DFT results

Calculations on interstitial H at the interfaces of SiO2 on both polar surfaces of GaN (4.8 Å into the GaN from interface 2, the N face, (000-1), of GaN against SiO2, bonded to 1 N at charge +1, bonded to 3 Ga at charge -1) with DFT-HSE06 (remark: one site in one model; a metastable level; this method missed its lab check) yield a Fermi level position above the GaN VBM where the stable charge state changes between 0 and -1 of 1.85 eV, an E_C − E_t (0/-1, GaN) of 1.36 eV, an ε(0/-1) − E_VBM, a-SiO2 of 2.93 eV and an E_c − E(0/-1), amorphous SiO2 of 4.55 eV.

Calculations on oxygen vacancy (V_O) in the vicinity of the Al2O3/GaN(0001) interface (0.8 Å into the amorphous Al2O3 from interface 1, the Ga face, (0001), of GaN against Al2O3) with DFT-HSE06 (remark: one site in one model; a metastable level; this method missed its lab check) yield a Fermi level position above the GaN VBM where the stable charge state changes between +1 and 0 of 1.82 eV.